Calculations on IrAl (CsCl prototype), Σ3 (111)[1-10] symmetric tilt grain boundary, Ta on Ir site (solute coverage of one atom per 0.62 nm²) with DFT-PBEsol (remark: not checked against measurements) yield a minimum segregation energy over all sites, relative to a substitutional site in bulk IrAl (negative if bound) of -1.27 eV.